Computed values

compound & space group & system & functional & result & experiment \\
\hline
BiCuS2 & Pnma & - & rev-vdW-DF2 & density 6.35 g/cm³; formation energy with respect to competing phases 0 meV/atom & density 6.393 g/cm³ (emplectite, single crystal, X-ray density, X-ray diffraction) \\
Ti3Ru6AlSi2 & C2/m & - & r2SCAN meta-GGA & modulus of rigidity (G) 128 GPa; Young's modulus 328 GPa & - \\
Sr$_{6}$AlZr$_{2}$Ge$_{2}$TaO$_{18}$ & I4/m & (0 0 1)-oriented surface & r2SCAN meta-GGA & specific surface energy 1.2 J/m² & - \\
KAgZnSiO4 & Pc & - & HSE06 hybrid DFT & computed E$_{g}$ 3.3 eV & - \\
ZnLi$_{2}$SiSe$_{2}$S$_{2}$ & Pmn2$_{1}$ & - & r2SCAN meta-GGA & density 3.25 g/cm³; formation energy with respect to competing phases 3 meV/atom; energy of cohesion 3.61 eV atom⁻¹ & - \\
calcium yttrium platinum telluride (CaY$_{8}$PtTe$_{8}$) & R$\bar{3}$ & - & r²SCAN+rVV10 & net magnetic moment μ 0.0 Bohr magnetons per atom & - \\
LiMg4RhF12 & Cmm2 & (010) surface & r2SCAN meta-GGA & ΔE$_{ads}$(CO) with the XC functional of this run -2.42 eV; intramolecular bond distance in adsorbed CO 1.127 Å & - \\
Rb$_{10}$K$_{9}$InN$_{60}$ & P1 & - & r²SCAN+rVV10 & net magnetic moment μ 0.0 Bohr magnetons per atom & - \\
Th3PaC4 & Cm & - & r2SCAN meta-GGA & heat of formation -0.3 eV atom⁻¹ & - \\
Y-Ga compound YGa$_{2}$ & P6/mmm & - & revTPSS & density 6.22 g/cm³; DOS(E$_{F}$) 0.40 per eV per atom & - \\
RbTaSe2 & P63/mmc & - & r²SCAN+rVV10 & heat of formation -1.0 eV atom⁻¹ & - \\
LuAgTe2 & P-421m & - & HSE06 hybrid DFT & computed minimum direct band gap 1.45 eV; computed E$_{gap}$ with SO coupling 1.32 eV & - \\
MgCdSe2 & P-4m2 & - & HSE06+D3 & net magnetic moment μ 0.0 Bohr magnetons per atom & - \\
tungsten sulfide selenide & P$\bar{6}$m2 & - & r2SCAN meta-GGA & modulus of rigidity (G) 30 GPa; Young's modulus 72 GPa & - \\
niobia & Pmmn & - & HSE06 hybrid DFT & computed minimum direct band gap 4.50 eV & Nb2O5 (orthorhombic, Pbam): band gap 3.5 eV \\
K$_{8}$Zn$_{4}$Ge$_{4}$O$_{17}$ & P2$_{1}$ & - & r2SCAN meta-GGA & bulk modulus B$_{0}$ 59 GPa & - \\
arsenic(III) telluride & P$\bar{3}$c1 & - & HSE06 hybrid DFT & computed E$_{g}$ 0.7 eV & As2Te3 (monoclinic, C2/m): band gap 1.0 eV (0 K) \\
indium aluminum arsenide (InAl$_{2}$As$_{3}$) & Cmc2$_{1}$ & (1 1 0)-oriented surface & the study of adsorption in HSE06+D4 (starting from r²SCAN+rVV10's structures) & E$_{ads}$(O) from HSE06+D4 0.31 eV; E$_{ads}$(S) from HSE06+D4 -0.18 eV; HSE06-D4 adsorption energy of O relative to that of S 0.49 eV & - \\
Zr$_{5}$C$_{4}$N & R$\bar{3}$m & - & r2SCAN meta-GGA & Wulff shape elongation 1; flatness of the Wulff construction 1; percentage of total facet area from the dominant form in the equilibrium morphology 99 %; weighted surface energy γ̄ (Wulff shape) 1.66 J/m²; formation energy ΔE$_{f}$ for a 5 nm crystallite -1.022 eV atom⁻¹; sphericity Ψ of the equilibrium particle shape 0.81 & - \\
zinc chromium oxide (Zn$_{26}$CrO$_{27}$) & Fm$\bar{3}$m & - & r²SCANh & heat of formation -1.6 eV atom⁻¹ & - \\
Zr-Mn-Al compound ZrMnAl & Cmcm & - & r2SCAN meta-GGA & majority-minus-minority spin polarisation of the current 0.00 %; min. plasma freq. over all directions 1.20 eV; intraband plasma frequency maximised over crystal directions 1.63 eV; ρλ 42.9 10⁻¹⁶ Ω m²; (ρλ)_min (best transport axis) 32.8 10⁻¹⁶ Ω m²; resistivity × electron MFP, worst axis 66.2 10⁻¹⁶ Ω m² & - \\
distrontium stannate & Cmce & - & r2SCAN meta-GGA & density 5.71 g/cm³; formation energy with respect to competing phases -10 meV/atom; energy of cohesion 5.24 eV atom⁻¹ & - \\
Mg$_{2}$P$_{2}$Se$_{6}$ & R$\bar{3}$ & - & r²SCAN+rVV10 & modulus of rigidity (G) 18 GPa; Young's modulus 45 GPa & - \\
beryllium molybdate & Pm$\bar{3}$n & - & G0W0 with the Bethe-Salpeter equation (from r²SCAN) & computed E$_{g}$^opt (G0W0+BSE) 4.40 eV; lowest direct exciton energy (G0W0+BSE) 4.40 eV; computed excitonic binding energy entering the optical bandgap 2.83 eV & - \\